Simulation summary

Q: What does LAK on r2SCAN geometries give for a Zn atom (bonded to 4 O at 1.94 to 2.02 Å) in InGaZnO$_4$ in the amorphous phase (defect-free, quenched sample 7) (remark: such values missed their lab check; a learned potential made the glass)?
A: The zinc-67 quadrupolar coupling C_Q is -11.2 MHz.